Computed values

rev-vdW-DF2 predicts that In4AlGaTe2Se4 [Cm] (remark: doubtful: the gap is so narrow that the bands may be inverted) has an effective mass of electrons of 0.07 m₀. DFT (r2SCAN) gives ordered In0.5Al0.5P0.25As0.75 [P-4m2] an effective mass of electrons of 0.10 m₀. rVV10 predicts that BiSF [Pnma] has an effective mass of electrons of 0.49 m₀. DFT-PBEsol gives Mg2Zn4S5Te [Cm] an effective mass of electrons of 0.18 m₀. rev-vdW-DF2 predicts that Cs3K2LiBi2 [R-3m] has an effective mass of electrons of 0.11 m₀. HISS gives BiGaO3 [Pmc21] an effective mass of electrons of 0.43 m₀. DFT-PBEsol predicts that Na2LiAu3C6 [R32] has an effective mass of electrons of 0.29 m₀. HISS predicts that ordered Mg0.25Cd0.5Zn0.25Se [P3m1] has an effective mass of electrons of 0.16 m₀.